Calculated properties

Ge1 Hg1 Se1 (Pmn21) / r2SCAN+rVV10 / average electron effective mass 0.24 m0
Rb2PuO3 (C2/m) / r²SCAN / nearest-neighbour Pu–O distance 2.27 Å / nearest-neighbour Rb–O distance 2.70 Å
Al1 O6 Pt1 Rh1 (P-31c) / r²SCAN / O-site V_zz 10.3 ×10²¹ V/m² / asymmetry parameter of the electric field gradient at O 0.71 / O quadrupolar coupling constant C_Q (absolute value) 6.38 MHz / frequency of the uppermost O NQR line 1.77 MHz
Cs1 Nb1 O8 P2 (P21/c) / r²SCAN / electron density-of-states effective mass 12 m0 / effective conduction band density of states (300 K) 1e+21 per cm³ / energy of the next conduction band above the lowest one 0.00 eV / hole effective mass 14 m0 / m_h* (DOS) 13 m0 / effective DOS N_v (T = 300 K) 1.1e+21 per cm³
B2 Sb1 Ti5 (I4/mcm) / r²SCAN / elastic tensor component C11 258 GPa / elastic tensor component C12 101 GPa / elastic tensor component C13 94.0 GPa / elastic tensor component C33 192 GPa / elastic tensor component C44 89.9 GPa / elastic tensor component C66 57.3 GPa
Au1 Cu4 Ge3 La2 (P-4m2) / r²SCAN / elastic tensor component C11 165 GPa / elastic tensor component C12 51.4 GPa / elastic tensor component C13 87.9 GPa / elastic tensor component C33 147 GPa / elastic tensor component C44 42.1 GPa / elastic tensor component C66 33.0 GPa
Cu4 K1 O12 P3 (P-1) / r2SCAN+U / K-site V_zz -1.73 ×10²¹ V/m² / asymmetry parameter of the electric field gradient at K 0.75 / K quadrupolar coupling constant C_Q (absolute value) 2.52 MHz / frequency of the uppermost K NQR line 1.37 MHz
Pd3 Pt4 W1 (I4/mmm) / r²SCAN / imaginary part of the dielectric constant due to interband transitions at 0.5 eV 137 / imaginary part of the dielectric constant due to interband transitions at 0.75 eV 90 / imaginary part of the dielectric constant due to interband transitions at 1 eV 71 / imaginary part of the dielectric constant due to interband transitions at 1.25 eV 59 / imaginary part of the dielectric constant due to interband transitions at 1.5 eV 52 / imaginary part of the dielectric constant due to interband transitions at 2 eV 28
Co2Pd2Pt5 (P-1) / r²SCAN / mean Bader atomic volume of cobalt 10.2 Å³ / mean Bader atomic volume of palladium 14.2 Å³ / mean Bader atomic volume of platinum 16.3 Å³
TiAl3 (P63/mmc) / r²SCAN / average Bader charge of Ti 0.85 e / average Bader charge of Al -0.28 e
Cd1 Eu2 Zn1 (P4/mmm) / r²SCAN / V/N 28 Å³ per atom
Ag2 Al3 (P1) / r²SCAN / nearest-neighbour Ag–Al distance 2.79 Å / NN Al–Al separation 2.83 Å